Calculations on Au₃NbSe₂Te₂ (Cmm2, orthorhombic) with r2SCAN yield a D_calc of 7.781 g/cm3, a ⟨d_NN⟩ of 2.583 angstrom, a lattice constant a of 8.542 angstrom, a lattice parameter b of 8.907 angstrom, a cell length c of 6.154 angstrom and an average Au-site bond length (4 nearest neighbors) of 2.656 angstrom.